* Zr4N3 (R-3m): PET-MAD-S 1.6 (machine-learned potential) lowest optical phonon at the zone centre (negative if imaginary) 96.37 cm⁻¹
* monoclinic CsAlSe3 (Cc, no. 9): r²SCAN formation energy -1.1 eV per atom